Simulation summary

At the r2SCAN+D4 level, the (11$\bar{2}$0) face of MgS$_2$ (space group No. 166) (d$_{slab}$ = 10.0 Å) (remark: doubtful: it includes the strain energy of another functional's geometry) shows a surface formation energy of 0.78 J m⁻². At the MACE-MPA-0 (machine-learned potential) level, the (11$\bar{2}$0) face of Al$_2$O$_3$ (space group No. 160) (d$_{slab}$ = 6.0 Å) shows a surface formation energy of 1.03 J m⁻². When Al2O3 (phase not stated) is measured, the mean surface energy is 0.905 J/m² (face). At the DFT-PBEsol level, the (11$\bar{2}$0) face of LaY$_3$O$_6$ (space group No. 156) (d$_{slab}$ = 7.4 Å) shows a surface formation energy of 1.27 J m⁻². At the MACE-MPA-0 (machine-learned potential) level, the (1 0 0) face of wurtzite-derived ZnSiN$_2$ (d$_{slab}$ = 5.2 Å) shows a surface formation energy of 1.68 J m⁻². According to PET-OMAD-S (machine-learned potential), the (110) surface of NaC (space group I41/acd) (9.5 Å film) has a surface formation energy of 0.44 J m⁻². According to DFT-PBEsol, the (110) surface of TiGeSi (space group F222) (8.5 Å film) (remark: doubtful: it includes the strain energy of another functional's geometry) has a surface formation energy of 2.09 J m⁻². According to PW91, the (11$\bar{2}$0) face of KCrS$_2$ (space group No. 166) (d$_{slab}$ = 7.2 Å) (remark: doubtful: it includes the strain energy of another functional's geometry) has a surface formation energy of 0.51 J m⁻². According to DFT-PBE, the (11-20) surface of NiCuAl (space group P3m1) (5.4 Å film) has a surface formation energy of 1.41 J m⁻². At the DFT-PBEsol level, the (0 0 1) face of low cristobalite (SiO$_2$) (d$_{slab}$ = 10.6 Å) shows a surface formation energy of 2.05 J m⁻². Experimentally, SiO2 (amorphous) has a mean surface energy of 0.27 J/m² (surface enthalpy). According to SevenNet-l3i5 (machine-learned potential), the (11$\bar{2}$0) face of ordered Mg$_{0.5}$Zn$_{0.5}$O (space group No. 160) (d$_{slab}$ = 9.7 Å) has a surface formation energy of 1.09 J m⁻². According to PET-OMat-S (machine-learned potential), the (11-20) surface of Al2NP (space group R3m) (3.5 Å film) has a surface formation energy of 0.40 J m⁻². According to DFT-PBE, the (1 0 0) face of WMoGe$_2$Si$_2$ (space group No. 12) (d$_{slab}$ = 12.1 Å) has a surface formation energy of 1.85 J m⁻².